{"compound": "Sn5SSe4", "space_group": "I4/mmm", "system": "(110) surface, 11.8 Å film", "method": "HISS", "E_vac − E_CBM [eV]": 3.36}
{"compound": "TlGaF6", "space_group": "R-3", "system": "neutral F vacancy, 32-atom cell", "method": "HSE06", "remark": "doubtful", "calculated widest band gap in the vicinity of the Fermi level [eV]": 2.535}
{"compound": "WC-type ZrSe", "method": "MS-PBEl", "DOS within ~0.2 eV of E_F [states/eV per atom]": 0.104}
{"compound": "Al₆TaTi₅", "space_group": "Cmmm, no. 65", "system": "vanadium incorporated on the Ti sublattice (next to 8 Al, 1 Ta and 3 Ti), site fraction 1/15", "method": "r2SCAN", "substitution energy [eV]": 0.43}
{"compound": "MnW₄", "space_group": "I4/m, no. 87", "system": "(100) surface, 10.3 Å thick film", "method": "PBEsol", "remark": "doubtful", "work function φ [eV]": 4.23}
{"compound": "FeLuNO", "space_group": "P4/mmm, no. 123", "system": "(110) surface, 9.2 Å thick film", "method": "vdW-DF", "DOS within ~0.2 eV of E_F [states/eV per atom]": 0.532, "spin polarization ratio near the Fermi energy [%]": -72.49, "largest local spin magnetic moment μ_spin [μB]": 3.420}
{"compound": "In₂PAs", "space_group": "Pca2₁, no. 29", "system": "(100) surface, 7.3 Å thick film", "method": "r2SCAN+SOC", "E_vac − E_CBM [eV]": 3.86}
{"compound": "PdSc₂", "space_group": "Fd3̄m, no. 227", "method": "LDA", "remark": "doubtful: it includes the strain energy of another functional's geometry", "ΔE_f [eV/atom]": -0.65}
{"compound": "Pd₆La₂B", "space_group": "P3̄m1, no. 164", "system": "neutral antisite Pd on the La sublattice (PdLa), 27-atom supercell", "method": "PBEsol", "DOS within ~0.4 eV of E_F [states/eV per atom]": 0.339}
{"compound": "AlAu₃Ba₄", "space_group": "Pmm2, no. 25", "system": "neutral vacancy on the Ba sublattice (VBa) (site 4 of 4), 32-atom supercell", "method": "r2SCAN", "DOS within ~0.4 eV of E_F [states/eV per atom]": 0.721}
{"compound": "AlMn₂O₆", "system": "(101̄0) slab, film thickness ~8 Å, plane indexed on the ordered lattice", "method": "r2SCAN", "work function φ [eV]": 6.43}
{"compound": "ZnPtZr₄", "space_group": "C2/m, no. 12", "system": "(100) surface, 5.4 Å thick film", "method": "r2SCAN", "calculated bandgap [eV]": 0.00}
{"compound": "SnAl₃IrY₃Ge", "space_group": "P3, no. 143", "system": "neutral antisite Ge on the Al sublattice (GeAl), 27-atom supercell", "method": "r2SCAN", "average nearest-neighbor outward relaxation at the defect site [angstrom]": 0.060, "maximum change in position of a host atom [angstrom]": 0.135}
{"compound": "AlAu₆MgBa₂", "space_group": "R3̄m, no. 166", "method": "PBEsol", "remark": "without LO-TO splitting", "top zone-centre optical mode [cm-1]": 362}
{"compound": "Y₄O", "space_group": "Pm3̄m, no. 221", "system": "Lu incorporated on the Y sublattice (LuY) (12-fold site), site fraction 1/32", "method": "r2SCAN", "DOS within ~0.4 eV of E_F [states/eV per atom]": 1.173}
{"compound": "MoGe₂O₆", "space_group": "C2/c, no. 15", "system": "(001) surface, 5.3 Å thick film", "method": "PBEsol", "VBM depth below vacuum [eV]": 6.50}